formula; symmetry; case; method; remark; result
CdSO4·H2O; P21/c; N on O's site, site 4e at 0.28 0.1 0.23; r²SCAN with HSE06 band edges; -; "(+/0) thermodynamic transition level above the valence band edge 1.89 eV; (+/0) thermodynamic transition level below the conduction band edge 3.74 eV; (0/-) thermodynamic transition level above the valence band edge 2.12 eV; (0/-) thermodynamic transition level below the conduction band edge 3.50 eV"
AsB2P; P-4m2, no. 115; point defect v_{B}, under the most favorable growth conditions for the defect; r²SCAN with HSE06 band edges; further charges may be stable; E_form (E_F at midgap) 3.24 eV
C2N4Si; Pn-3m, no. 224; point defect Cr_{Si}; r²SCAN with HSE06 band edges; The perfect crystal gains by a distortion that a defect or a carrier set off in the larger supercell, so it is probably unstable at 0 K, and these numbers are for the undistorted form; "number of unpaired spins in charge state +1 1; number of unpaired spins in charge state 0 2; number of unpaired spins in charge state -1 3; number of unpaired spins in charge state -2 4"
GeS7Sb4; P21/m, no. 11; point defect S_{Ge}; HSE06; further charges may be stable; "(2+/0) thermodynamic transition level above the valence band edge 0.35 eV; (2+/0) thermodynamic transition level below the conduction band edge 1.28 eV"
tetragonal O3SnSr; I4/mcm, no. 140; point defect N_{O}, Wyckoff site 4a, (x, y, z) = (0, 0, 0.25), atomic chemical potentials minimizing the defect formation energy; r²SCAN with HSE06 band edges; -; "defect formation energy at the valence band maximum (q = +3) -0.34 eV; defect formation energy at the valence band maximum (q = +2) 0.57 eV; defect formation energy at the valence band maximum (q = +1) 1.64 eV; defect formation energy at the valence band maximum (q = 0) 3.00 eV; defect formation energy at the valence band maximum (q = -1) 5.31 eV"
MgAgSb; I-4c2; Mg on Ag's site, site 4a at 0 0 0.25, in the growth that favours it most; r²SCAN with HSE06 band edges; further charges may be stable; "defect formation energy at the valence band maximum (q = +1) 0.26 eV; defect formation energy at the valence band maximum (q = 0) 0.55 eV"
Sr2InGa2; C2/m; (001) surface, ending in Sr over In; r2SCAN; -; electron work function 2.6 eV
cubic Y2O3; Ia-3; N on O's site next to Si on Y's site; r2SCAN; -; "pairing energy (N_{O}^3+ + Si_{Y}^+ ⇌ (N_{O}–Si_{Y})^4+, positive = bound) 1.48 eV; pairing energy (N_{O}^2+ + Si_{Y}^+ ⇌ (N_{O}–Si_{Y})^3+, positive = bound) 1.25 eV; pairing energy (N_{O}^+ + Si_{Y}^+ ⇌ (N_{O}–Si_{Y})^2+, positive = bound) 1.35 eV; pairing energy (N_{O}^0 + Si_{Y}^+ ⇌ (N_{O}–Si_{Y})^+, positive = bound) 0.86 eV; pairing energy (N_{O}^- + Si_{Y}^+ ⇌ (N_{O}–Si_{Y})^0, positive = bound) 0.96 eV; pairing energy (N_{O}^- + Si_{Y}^- ⇌ (N_{O}–Si_{Y})^2-, positive = bound) 0.52 eV"
F6K2Mn (1 1 1) surface; Fm-3m, no. 225; outermost layer K, subsurface 3 F; r²SCAN+U; -; γ_surf 0.1 J m-2
GaGeO3; P-31m, no. 162; point defect N_{O}, under the most favorable growth conditions for the defect; r²SCAN with HSE06 band edges; -; E_form (E_F at midgap) 2.81 eV
GaInO4Zn; P2/m, no. 10; (W_{In}–v_{Ga}) defect complex, atomically ordered alloy; r2SCAN; "W_In–v_Ga(0) can rearrange into a lower defect; W_In–v_Ga can rearrange into a lower defect"; "(+/0) thermodynamic transition level above the valence band edge 0.28 eV; (0/-) thermodynamic transition level above the valence band edge 2.14 eV"
anosovite-type N5Ta3; -; point defect As_{Ta}, crystallographic site 8f, atomic coordinates (0, 0.13, 0.56); HSE06; -; "(4+/3+) thermodynamic transition level above the valence band edge 0.75 eV; (4+/3+) thermodynamic transition level below the conduction band edge 1.49 eV"
melilite-type Ba2CuGe2O7; -; -; r2SCAN; -; average volume per atom 16 Å³/atom
Ba2CaTe3; P-3m1, no. 164; point defect Eu_{Ca}; r²SCAN+rVV10 with HSE06 band edges; -; "number of unpaired spins in charge state +1 6; number of unpaired spins in charge state 0 7"
CaF2; Fm-3m; Y on Ca's site next to interstitial H; r2SCAN; Y_Ca–H_i(+2) is lower with its parts further apart; pairing energy (Y_{Ca}^+ + H_{i}^+ ⇌ (Y_{Ca}–H_{i})^2+, positive = bound) -0.61 eV
AgGaSTe (1 1 0) surface; I212121, no. 24; outermost layer S, subsurface AgGa, from the bulk band edges; HSE06; -; E_vac − E_CBM 4.4 eV